Computed values

compound & space group & functional & result \\
\hline
cubic rubidium thioarsenate & #217 & r²SCAN+rVV10 shifted to the HSE06 gap & static index of refraction (electronic only) 1.94; ε$_{inf}$ 3.76; real refractive index (589 nm) 2.01; Abbe value 19; threshold energy for direct absorption of 1 per micrometer 3.85 eV; theoretical onset energy in excess of the band gap E$_{g}$ 0.51 eV \\
trigonal La$_{2}$PH$_{3}$ & #164 & r²SCAN shifted to the HSE06 gap & static index of refraction (electronic only) 2.98; ε$_{inf}$ 8.90; real refractive index (589 nm) 3.74; birefringence in the long-wavelength limit 0.014; birefringence Δn at 589 nm 0.074; threshold energy for direct absorption of 1 per micrometer 1.99 eV \\
rhombohedral K$_{2}$TlBiCl$_{6}$ & #146 & r²SCAN shifted to the HSE06 gap+SOC & static index of refraction (electronic only) 1.88; ε$_{inf}$ 3.55; real refractive index (589 nm) 1.99; birefringence in the long-wavelength limit 0.015; birefringence Δn at 589 nm 0.018; threshold energy for direct absorption of 1 per micrometer 2.71 eV \\
orthorhombic Ca$_{3}$GaN$_{3}$ & #63 & r²SCAN shifted to the HSE06 gap & static index of refraction (electronic only) 2.47; ε$_{inf}$ 6.08; real refractive index (589 nm) 2.84; birefringence in the long-wavelength limit 0.484; birefringence Δn at 589 nm 0.863; threshold energy for direct absorption of 1 per micrometer 1.41 eV \\
orthorhombic LiBaLaTe$_{3}$ & #63 & r²SCAN+rVV10 shifted to the HSE06 gap & static index of refraction (electronic only) 2.60; ε$_{inf}$ 6.74; real refractive index (589 nm) 2.93; birefringence in the long-wavelength limit 0.079; birefringence Δn at 589 nm 0.156; threshold energy for direct absorption of 1 per micrometer 2.33 eV \\
monoclinic KNaRuO$_{4}$ & #11 & r²SCAN shifted to the HSE06 gap & static index of refraction (electronic only) 1.86; ε$_{inf}$ 3.45; real refractive index (589 nm) 1.94; birefringence in the long-wavelength limit 0.099; birefringence Δn at 589 nm 0.109; threshold energy for direct absorption of 1 per micrometer 2.68 eV \\
Ra2InO3Cl & P4/nmm & r²SCAN shifted to the HSE06 gap & static index of refraction (electronic only) 1.94; ε$_{inf}$ 3.77; real refractive index (589 nm) 1.99; birefringence in the long-wavelength limit 0.018; birefringence Δn at 589 nm 0.023; Abbe value 26 \\
monoclinic ordered AuGaSe$_{1.5}$S$_{0.5}$ & #5 & r²SCAN shifted to the HSE06 gap & static index of refraction (electronic only) 2.76; ε$_{inf}$ 7.64; real refractive index (589 nm) 3.06; birefringence in the long-wavelength limit 0.067; birefringence Δn at 589 nm 0.081; threshold energy for direct absorption of 1 per micrometer 2.46 eV \\
ZnCoMnF6 & P-31c & r²SCAN+U shifted to the HSE06 gap & static index of refraction (electronic only) 1.53; ε$_{inf}$ 2.33; real refractive index (589 nm) 1.54; birefringence in the long-wavelength limit 0.025; birefringence Δn at 589 nm 0.026; Abbe value 66 \\
orthorhombic Ca$_{3}$BiSb & #59 & r²SCAN shifted to the HSE06 gap+SOC & static index of refraction (electronic only) 3.14; ε$_{inf}$ 9.84; real refractive index (589 nm) 3.90; birefringence in the long-wavelength limit 0.132; birefringence Δn at 589 nm 0.364; threshold energy for direct absorption of 1 per micrometer 1.46 eV \\
cubic LiBa$_{2}$PuO$_{6}$ & #225 & r²SCAN shifted to the HSE06 gap & static index of refraction (electronic only) 2.13; ε$_{inf}$ 4.55; real refractive index (589 nm) 2.22; Abbe value 15; threshold energy for direct absorption of 1 per micrometer 3.36 eV; theoretical onset energy in excess of the band gap E$_{g}$ 0.06 eV \\
trigonal SrRhAsO$_{6}$ & #149 & r²SCAN shifted to the HSE06 gap & static index of refraction (electronic only) 2.51; ε$_{inf}$ 6.31; real refractive index (589 nm) 1.81; birefringence in the long-wavelength limit 0.577; birefringence Δn at 589 nm 0.828; threshold energy for direct absorption of 1 per micrometer 1.48 eV \\